DFT results

Formula, Functional, Ideal work of separation (W_sep) [J/m^2], Shortest distance across the interface [Å], Dipole potential step across the interface [eV]
P-3m1 PtS2(0001)/P3121 Te(10-10), r2SCAN+rVV10, 0.291, 3.22, 0.319